Calculated properties

[r2SCAN+rVV10] bare TiN(100), reaction MoCl5 → MoCl4* + Cl* at a full inhibitor layer of butanoic acid (bound by nPrCOOH → C4H7O2* + ½ H2; 5.6 per nm²), 1.78 nm² cell (remark: not checked against measurements; an unconfirmed saddle; the adsorbed precursor is ionized, so this holds only at about one per cell): activation barrier (from the adsorbed state) = 2.31 eV
[transition-state theory on rev-vdW-DF2//r2SCAN+rVV10] amorphous HfO₂ surface with 6.7 F atoms per nm², MoCl5 adsorbed on a full inhibitor layer of butanethiol (bound by BuSH + F* → C4H9S* + HF; 4.2 per nm²), less one molecule per cell,, 1.19 nm² surface unit cell, gas-phase pressure of 10 Pa (remark: not checked against measurements; one patch of a glass that a learned potential made; the slab has a lower form; with estimated vibrations): log10 of the equilibrium fractional coverage by the intact molecule, ignoring reactions (400 °C) = -8.4
[transition-state theory on HSE06-D3(BJ)//r2SCAN+rVV10] amorphous SiO₂ with 4.1 OH/nm², reaction O-H* + SiH2I2 → O-SiH2I* + HI at a full inhibitor layer of (dimethylamino)trimethylsilane (bound by SiMe3(NMe2) + H* → SiC3H9* + C2H7N; 2.8 per nm²), 1.45 nm² surface unit cell, gas-phase pressure of 10 Pa (remark: not checked against measurements; one patch of a glass that a learned potential made; the slab has a lower form; with estimated vibrations): Arrhenius activation energy of the reaction from the adsorbed state (400 °C) = 1.52 eV, log10 of the rate constant of the reaction from the adsorbed state in s⁻¹ (400 °C) = 0.7, log10 of the reverse rate constant in s⁻¹ (400 °C) = 0.3, log10 of the reaction probability per collision (400 °C) = -12.8
[transition-state theory on optB88-vdW//r2SCAN+rVV10] clean (110) facet of W, tetrakis(dimethylamido)hafnium adsorbed on a full inhibitor layer of benzoic acid (bound by PhCOOH → C7H5O2* + ½ H2; 2.0 per nm²), less one molecule per cell,, slab cell with a surface area of 1.48 nm² (remark: not checked against measurements; with estimated vibrations): Arrhenius activation energy of molecular desorption (250 °C) = 1.76 eV, log10 of the rate constant of molecular desorption in s⁻¹ (150 °C) = 2.7, log10 of the rate constant of molecular desorption in s⁻¹ (250 °C) = 6.7, log10 of the rate constant of molecular desorption in s⁻¹ (350 °C) = 9.4
[rev-vdW-DF2//r2SCAN+rVV10] bare Ru(0001), reaction Ru(EtCp)2 → C14H17Ru* + H* (by C-H scission; Ru(EtCp)2 = bis(ethylcyclopentadienyl)ruthenium) at a full inhibitor layer of 1-octanethiol (bound by OctSH → C8H17S* + ½ H2; 5.7 per nm²), less one molecule per cell,, 1.57 nm² cell (remark: not checked against measurements; the reference layer relaxed to a lower form): reaction energy (from the separated reactants to the adsorbed products) = 0.98 eV